Computed values

| Formula | Case | Functional | Remark | Surface-normal component of the infrared intensity per cell [km/mol] |
|---|---|---|---|---|
| OH-terminated amorphous SiO₂ (4.1 OH nm⁻²) | band of the N-C stretch of CH3 bonded to N (mixed with the N-C stretch of CH2 bonded to C and N; the higher in wavenumber of 2 such; one mode per cell) at the reacting site before the step (O)2Hf(NEtMe)2* + H2O → (O)2Hf(NEtMe)(OH)* + HNEtMe (earlier: Hf(NEtMe)4 binds at O-H and loses NEtMe as HNEtMe, then the grafted group loses NEtMe as HNEtMe to another O-H), A_cell = 1.5 nm² | DFT-PBEsol | not checked against measurements; one small patch, and a learned potential made the glass | 16 |